Ba3Cu4Si4 [C2/m] by r2SCAN meta-GGA => second-order elastic constant C44 32.6 GPa, second-order elastic constant C55 39.1 GPa, second-order elastic constant C66 26.9 GPa, second-order elastic constant C15 -2.2 GPa, second-order elastic constant C25 -3.3 GPa, second-order elastic constant C35 -8.3 GPa
SrAg3Ga9 [#12] by r2SCAN meta-GGA => mean Bader effective charge QB of Sr 1.36 e, mean Bader effective charge QB of Ag -0.34 e, mean Bader effective charge QB of Ga -0.04 e
AgCuGa2Se4 [#82] by r²SCAN + spin-orbit coupling => r2SCAN-calculated gap including spin-orbit effects 0.55 eV
PrNiP [P63/mmc] by r2SCAN meta-GGA => orbital-resolved DOS at EF for Pr 5d (eV⁻¹ per Pr atom) 1.02, orbital-resolved DOS at EF for Ni 3d (eV⁻¹ per Ni atom) 0.44, orbital-resolved DOS at EF for P 3p (eV⁻¹ per P atom) 0.23
(NH4)2MnF6 [#186] by r²SCAN+U+rVV10 shifted to the HSE06 gap => optical absorption edge at 1 μm⁻¹ (direct transitions only) 5.74 eV, theoretical absorption threshold measured from the band-gap energy 0.04 eV, optical absorption edge at 10 μm⁻¹ (direct transitions only) 6.50 eV, coefficient of direct absorption for 589 nm light 0.00 per μm, photovoltaic efficiency limit of a 0.5 μm film from direct optical transitions 0.0 %
BaAgPoF [#129] by r²SCAN+rVV10 => first-neighbor distance r(Ba–F) 2.67 Å, first-neighbor distance r(Ag–Po) 2.96 Å
SnHF3 [#14] by r²SCAN+rVV10 => first-neighbor distance r(H–F) 0.98 Å, first-neighbor distance r(Sn–F) 2.12 Å
AgZnAl14 [#38] by r2SCAN meta-GGA => n(Ag 4d) per atom summed over filled states 9.7, occupied Ag 4d band center relative to the Fermi level -6.14 eV, n(Zn 3d) per atom summed over filled states 9.9, occupied Zn 3d band center relative to the Fermi level -8.04 eV, n(Al 3p) per atom summed over filled states 2.1, occupied Al 3p band center relative to the Fermi level -4.53 eV